First-principles data

We ran B2GP-PLYP-D3(BJ)//ωB97X-D3(BJ) on the ionizing collision of an electron with a free NClBr₂ molecule producing NBr₂ + Cl⁺ + 2e (remark: not checked against measurements) and found that its thermochemical threshold energy at 0 K is 14.44 eV.
When the ionizing collision of an electron with a free C₂H₅I molecule producing CH₃CHI + H⁺ + 2e (parent molecule: iodoethane) is calculated with r2SCAN-D4//ωB97X-D3(BJ), the thermochemical threshold energy at 0 K is 17.54 eV.
When the gas-phase EI fragmentation SiFClBr₂ + e⁻ → [SiClBr₂]⁺ + F + 2e⁻ is calculated with B2GP-PLYP-D3(BJ)//ωB97X-D3(BJ) (remark: not checked against measurements), the thermochemical threshold energy at 0 K is 14.03 eV.
When the gas-phase dissociative electron attachment e⁻ + HfF4(PMe3) → HfF4⁻ + PMe3 is calculated with ωB97M-V//ωB97X-D3(BJ) (remark: not checked against measurements), the thermochemical threshold energy at 0 K is 0.52 eV.
When Cl atom elimination from CoCl₂(PH₃) upon gas-phase electron capture to leave the CoCl(PH₃)⁻ anion is calculated with r2SCAN-D4//ωB97X-D3(BJ) (remark: not checked against measurements), the thermochemical threshold energy at 0 K is 2.28 eV.
We ran PBE0-D3(BJ)//ωB97X-D3(BJ) on the gas-phase dissociative electron attachment e⁻ + Si(NMe2)2(OH) → Si(NMe2)(OH) + NMe2⁻ (remark: not checked against measurements) and found that its thermochemical threshold energy at 0 K is 1.51 eV.
We ran r2SCAN-D4//ωB97X-D3(BJ) on the gas-phase ion-pair formation e⁻ + Ir(acac)2 → Ir(acac)⁺ + acac⁻ + e⁻ (acac: acetylacetonato) (remark: not checked against measurements) and found that its thermochemical threshold energy at 0 K is 9.29 eV.
When the gas-phase dissociative electron attachment e⁻ + AlMe2(NSi2H6) → AlMe(NSi2H6)⁻ + CH3 is calculated with CCSD(T)//ωB97X-D3(BJ) (remark: not checked against measurements), the thermochemical threshold energy at 0 K is 2.04 eV.
When the gas-phase dissociative ionization e⁻ + BH2(OH) → BH2 + OH⁺ + 2 e⁻ is calculated with ωB97M-V//ωB97X-D3(BJ) (remark: not checked against measurements), the thermochemical threshold energy at 0 K is 19.50 eV.
We ran ωB97M-V//ωB97X-D3(BJ) on the gas-phase dissociative electron attachment e⁻ + AsMe2(iPr) → AsMe(iPr)⁻ + CH3 (remark: not checked against measurements) and found that its thermochemical threshold energy at 0 K is 1.99 eV.
When the F⁻ + XeF₃⁺ ion-pair channel of gas-phase XeF₄ under electron impact is calculated with B2GP-PLYP-D3(BJ)//ωB97X-D3(BJ) (remark: not checked against measurements), the thermochemical threshold energy at 0 K is 9.73 eV.
We ran B2GP-PLYP-D3(BJ)//ωB97X-D3(BJ) on H atom elimination from Ge(O)H upon gas-phase electron capture to leave the GeO⁻ anion (remark: not checked against measurements) and found that its thermochemical threshold energy at 0 K is 0.23 eV.
We ran ωB97M-V//ωB97X-D3(BJ) on the gas-phase dissociative ionization e⁻ + SnMe3F → SnMe2F + CH3⁺ + 2 e⁻ (remark: not checked against measurements) and found that its thermochemical threshold energy at 0 K is 12.71 eV.
We ran PBE0-D3(BJ)//ωB97X-D3(BJ) on the gas-phase dissociative electron attachment e⁻ + InHFCl → InHCl + F⁻ (remark: not checked against measurements) and found that its thermochemical threshold energy at 0 K is 1.40 eV.
We ran ωB97M-V//ωB97X-D3(BJ) on the gas-phase dissociative electron attachment e⁻ + InMe(nPr) → In(nPr)⁻ + CH3 (remark: not checked against measurements) and found that its thermochemical threshold energy at 0 K is 1.02 eV.
We ran PBE0-D3(BJ)//ωB97X-D3(BJ) on the gas-phase dissociative ionization e⁻ + BCl2(O2CH) → BCl2⁺ + O2CH + 2 e⁻ (remark: not checked against measurements) and found that its thermochemical threshold energy at 0 K is 12.79 eV.
When H atom elimination from GeHFCl₂ upon gas-phase electron capture to leave the GeFCl₂⁻ anion is calculated with CCSD(T)//ωB97X-D3(BJ) (remark: not checked against measurements), the thermochemical threshold energy at 0 K is -0.34 eV.
We ran CCSD(T)//ωB97X-D3(BJ) on the gas-phase dissociative electron attachment e⁻ + Cu(vtms) → Cu⁻ + SiMe3(vinyl) (vtms: vinyltrimethylsilane) (remark: not checked against measurements) and found that its thermochemical threshold energy at 0 K is -0.70 eV.
We ran r2SCAN-D4//ωB97X-D3(BJ) on the gas-phase EI fragmentation OsF₂ + e⁻ → [OsF]⁺ + F + 2e⁻ (remark: not checked against measurements) and found that its thermochemical threshold energy at 0 K is 14.22 eV.
When the gas-phase dissociative electron attachment e⁻ + BCl(AsH3) → B(AsH3)⁻ (as loosely held pieces) + Cl is calculated with r2SCAN-D4//ωB97X-D3(BJ) (remark: not checked against measurements; the neutral has a lower form), the thermochemical threshold energy at 0 K is 3.77 eV.
We ran B2GP-PLYP-D3(BJ)//ωB97X-D3(BJ) on the gas-phase EI fragmentation SnFBr + e⁻ → [SnF]⁺ + Br + 2e⁻ (remark: not checked against measurements) and found that its thermochemical threshold energy at 0 K is 10.70 eV.
When dissociative ionization of gaseous Ge(SiCl₃)Cl₃ to GeCl₃⁺ + SiCl₃ + 2e⁻ by electron impact is calculated with ωB97M-V//ωB97X-D3(BJ) (remark: not checked against measurements), the thermochemical threshold energy at 0 K is 11.42 eV.
We ran r2SCAN-D4//ωB97X-D3(BJ) on the gas-phase dissociative ionization e⁻ + WF2Cl4 → WFCl4⁺ + F + 2 e⁻ (remark: not checked against measurements) and found that its thermochemical threshold energy at 0 K is 12.67 eV.
We ran PBE0-D3(BJ)//ωB97X-D3(BJ) on the gas-phase ion-pair formation e⁻ + RuCp(SiH3)(CO) → Ru(SiH3)(CO)⁺ (rearranged) + Cp⁻ + e⁻ (remark: not checked against measurements) and found that its thermochemical threshold energy at 0 K is 9.60 eV.
We ran CCSD(T)//ωB97X-D3(BJ) on the gas-phase dissociative electron attachment e⁻ + Mo(CO)(CNMe) → Mo(CNMe)⁻ + CO (CNMe: methyl isocyanide) (remark: not checked against measurements; some of this molecule's thresholds have a large triples correction; a ground state's spin is unsure) and found that its thermochemical threshold energy at 0 K is 0.53 eV.
We ran CCSD(T)//ωB97X-D3(BJ) on the Br⁻ + RuOBr₂⁺ ion-pair channel of gas-phase RuOBr₃ under electron impact (remark: not checked against measurements; some of this molecule's thresholds have a large triples correction) and found that its thermochemical threshold energy at 0 K is 7.94 eV.
When the gas-phase dissociative ionization e⁻ + YCl2(OMe) → YCl(OMe) + Cl⁺ + 2 e⁻ is calculated with B2GP-PLYP-D3(BJ)//ωB97X-D3(BJ) (remark: not checked against measurements), the thermochemical threshold energy at 0 K is 18.13 eV.
We ran CCSD(T)//ωB97X-D3(BJ) on the Si⁻ + O channel of DEA to gaseous SiO (remark: not checked against measurements) and found that its thermochemical threshold energy at 0 K is 6.72 eV.
When the gas-phase ion-pair formation e⁻ + Fe(CO)4(NCMe) → Fe(CO)4⁻ + MeCN⁺ + e⁻ (NCMe: acetonitrile) is calculated with PBE0-D3(BJ)//ωB97X-D3(BJ) (remark: not checked against measurements; the double hybrid and the other functionals disagree), the thermochemical threshold energy at 0 K is 10.53 eV.
When the gas-phase dissociative electron attachment e⁻ + RuHCl → RuCl⁻ + H is calculated with ωB97M-V//ωB97X-D3(BJ) (remark: not checked against measurements; a ground state's spin is unsure), the thermochemical threshold energy at 0 K is 1.01 eV.
When dissociative electron attachment to gas-phase Se(CF₃)Cl forming CF₃⁻ and SeCl is calculated with B2GP-PLYP-D3(BJ)//ωB97X-D3(BJ) (remark: not checked against measurements), the thermochemical threshold energy at 0 K is 0.76 eV.
When the gas-phase dissociative ionization e⁻ + RhO(OH) → Rh(OH)⁺ + O + 2 e⁻ is calculated with CCSD(T)//ωB97X-D3(BJ) (remark: not checked against measurements; a large triples correction; a ground state's spin is unsure), the thermochemical threshold energy at 0 K is 12.71 eV.